Calculated properties

In4PAsSb2 (I-42m), neutral Sb vacancy, 32-atom cell by BEEF-vdW => theoretical occupied-unoccupied gap 0.000 eV